Computed values

1. YGaAlN3 (C2/m): PET-OMAD-S (machine-learned potential) V/N 11.0 Å3/atom
2. Zn3MgO4 (R3m), under uniaxial strain of +2% in the [1-100] direction: rigid-ion Morse (force field) strain energy per atom 1.474 meV atom⁻¹, uniaxial stress σ (positive in tension) 2.089 GPa